Simulation summary

VFe2Ni3 (space group P4/mmm) (+2.4% biaxial strain in the (001) plane) was studied in DFT (PBEsol) (remark: doubtful), where its energy relative to the unstrained cell equals 11.10 meV/atom.

Pd2Nb (space group Immm) (ε = +3% along [100], all other strain components zero) was studied in CHGNet 0.3.0 (machine-learned potential), where its energy relative to the unstrained cell equals 9.660 meV/atom and its uniaxial stress, positive in tension equals 5.501 GPa.

Within HSEsol, CsCl-type CoSi (space group Pm-3m) is found to have a calculated band gap of 0.00 eV.

Within r2SCAN meta-GGA, ZnPbSe2 (space group Pmc2_1) is found to have an energy of formation of -0.64 eV per atom.

Ni5Rh4Ru (space group P3m1) was studied in PET-OMat-S (machine-learned potential), where its volume equals 12.7 Å³ per atom.

InHg2CuSe4 (space group Cm) was studied in HSE06 hybrid DFT, where its calculated band gap equals 0.23 eV.

Mo5Ti3 (space group Imm2) was studied in HSE06 hybrid DFT, where its calculated band gap equals 0.00 eV.

PtNO2F6 (space group Cmmm) (uniaxial strain ε = -1.6% along [010]) was studied in r2SCAN+D3(BJ), where its volume equals 12.4 Å³ per atom.

Within MACE-MPA-0 (machine-learned potential), Fe5InS8 (space group C2/m) is found to have a bulk modulus of 62 GPa.

Within SCAN, Cr6TaGe6 (space group P6/mmm) is found to have a density of states within about 0.4 eV of the Fermi level of 0.798 states/eV per atom.

Within PET-OMat-S (machine-learned potential), GaNiCr4C2 (space group P-6m2) (ε = +1.5% along [11-20], all other strain components zero) is found to have an energy relative to the unstrained cell of 2.419 meV/atom and a uniaxial stress, positive in tension of 4.692 GPa.

Ti10B5CSi4 (space group Pm) (+1% uniaxial strain along [100]) was studied in DFT (PBEsol), where its calculated band gap equals 0.00 eV.

GaCdAg6 (space group P4/mmm) was studied in r2SCAN meta-GGA, where its energy of formation equals -0.02 eV per atom.

SbS2 (space group C2/m) ((001)-plane biaxial strain: +3%, cell clamped out of plane) was studied in GW (G0W0@r2SCAN), where its calculated band gap equals 1.62 eV.

Within SevenNet-0 (machine-learned potential), NaSbS2 (space group C2/m) is found to have an energy of formation of -0.67 eV per atom.

Within PBEsol+DMFT, Y2Mo2O7 (space group Fd-3m) (+1% biaxial strain in the (001) plane) is found to have a calculated band gap of 0.00 eV.

Within DFT (PBEsol), Na3Rb2Br5 (space group C2/m) (uniaxial strain ε = -1% along [001]) is found to have a calculated smallest direct gap of 3.863 eV.

Within WC+U, Ag2MnSeO6 (space group R3) (spins parallel) is found to have a largest spin moment on one atom of 2.916 μB.

germanium disulphide (space group P4_2/nmc) was studied in r2SCAN+D3(BJ), where its bulk modulus equals 34 GPa. Measurements on GeS2 (amorphous) find a bulk modulus of 13.5 GPa.

Within DFT (PBEsol), CdHg2La (space group Fm-3m) (keeping the LaHg2Tl lattice) is found to have a shear modulus (Hill average) of 15.33 GPa, a Young's modulus (Hill average) of 41.79 GPa, an elastic constant C11 of 68.32 GPa, an elastic constant C12 of 42.29 GPa, an elastic constant C44 of 17.09 GPa and a Poisson's ratio (Hill average) of 0.363.

C4Br6 (space group C2/m) was studied in MACE-MPA-0+D3(BJ) (machine-learned potential) (remark: doubtful: it relaxed to a cell whose proportions differ from the given one's by over 8%), where its bulk modulus equals 6 GPa.

Bi4Au3AgO8 (space group Imm2) was studied in MACE-MPA-0 (machine-learned potential), where its lowest optical phonon at the zone centre (negative if imaginary) equals 21.72 cm⁻¹.

TiSnPtTe6 (space group R3) was studied in r2SCAN+D3(BJ), where its density equals 7.291 g/cm³, its mean distance to the nearest neighbour equals 2.741 Å, its lattice constant a equals 7.083 Å, its lattice constant c equals 17.73 Å and its mean distance from the Te site to its 3 nearest neighbours equals 2.820 Å.

In4BNAs4 (space group R3m) was studied in PET-OMat-S (machine-learned potential), where its bulk modulus equals 61 GPa.